Formula  Space group  Case  Functional  Remark  Result
β-Si3N4  #176  nearest-neighbor Si_N–Ti_Si pair, in its lowest form at each charge  HSE06  the supercell may bias an open shell's anisotropy; a charge isn't stable at this strain; not checked against measurements  transition level above the valence band top at -2% biaxial strain in the (001) plane (+1/0) 1.963 eV
alpha-Al2O3  -  nearest-neighbor Mg_Al–Mg_Al pair, in its lowest form at each charge  HSE06  the spin is unsure; the supercell may bias an open shell's anisotropy; it may have changed its form; not checked against measurements  transition level above the valence band top at -2% biaxial strain in the (001) plane (+1/0) 0.137 eV; transition level above the valence band top at +2% biaxial strain in the (001) plane (+1/0) 0.151 eV